Computed values

- a-La2O3, reaction La-O + HBr → La-Br + H-O of one molecule with one La-O bond, for one 2.53 Å bond chosen for a low-energy transition state, attacked La bonded to 6 O, leaving O bonded to 4 La at 98°, 106° and 139° to that bond: PBE0-D3(BJ) on r2SCAN+rVV10 geometries (remark: a learned potential made the glass) computed E_LUMO − E_HOMO at Γ for the starting cell without the molecule 5.51 eV